{"compound": "Ca₂MnNbO₆", "space_group": "P2₁/c", "method": "PBE+U", "mean atomic volume [Å³ per atom]": 12.1}
{"compound": "Pb₃Ti₂SnO₉", "space_group": "Cm", "system": "biaxially strained by +1.5% in the (001) plane, cell otherwise fixed", "method": "DFT (PBE)", "directionally averaged hole effective mass (harmonic mean) [m_e]": 0.735, "E_strain [meV/atom]": 3.098, "⟨σ_∥⟩ (tension positive) [GPa]": 2.536}
{"compound": "HfGe₂SiO₈", "space_group": "C2", "method": "MACE-MPA-0 (machine-learned potential)", "mean atomic volume [Å³ per atom]": 18.1}
{"compound": "GaBP₂", "space_group": "P3m1", "method": "SevenNet-0 (machine-learned potential)", "lowest q = 0 optical phonon frequency ν_opt (minus sign if imaginary) [cm-1]": 139.0}
{"compound": "TiMoN", "space_group": "I4₁md", "system": "uniaxially strained by +1.2% along [100]", "method": "DFT (PBE)", "mean atomic volume [Å³ per atom]": 12.2}
{"compound": "TaN", "space_group": "I41md", "system": "+1% biaxial strain in the (001) plane", "method": "DFT (r2SCAN)", "lattice parameter a [Å]": 2.935, "c [Å]": 10.21, "crystallographic density D_x [g/cm3]": 14.73, "average nearest-neighbor distance [Å]": 2.236, "smallest first-neighbour distance of nitrogen [Å]": 2.236, "first-shell N bond distance (max.) [Å]": 2.262, "measured": "unstrained TaN (phase not stated): density 14.4 g/cm³"}
{"compound": "NbPtNi", "space_group": "Imm2", "method": "RPBE", "mean atomic volume [Å³ per atom]": 14.9}
{"compound": "AuAsP₂S₇", "space_group": "C2", "method": "DFT (PBEsol)", "first-shell ⟨d⟩ at the S site [Å]": 2.078}